Computed values

According to r²SCAN, PbSc$_3$N$_2$ in No. 194 has a formation energy per atom of -1.6 eV/atom.
According to r2SCAN+rVV10, Ga$_2$Ag$_4$Sr in Cmmm, #65 has a formation energy per atom of -0.2 eV/atom.